DFT results

| Formula | Space group | System | Theory | Result |
|---|---|---|---|---|
| trigonal V2SnO6 (vanadium tin oxide) | P-31m, no. 162 | neutral lithium interstitial, supercell of 27 atoms | r2SCAN | displacement d_max of the most displaced host atom 0.135 angstrom |
| orthorhombic intermetallic Nb3Ru | Immm, no. 71 | (010) surface plane, slab thickness = 9.0 Å | r2SCAN+SOC | N(E) within ~0.2 eV of EF 0.815 states/eV per atom |
| CaPt2Ga2 | I4/mmm | (100) surface, 6.1 Å film | HSE06 | calculated band gap 0.00 eV |
| RbHgF2Br | P21/m | - | PBEsol | bulk modulus 10 GPa |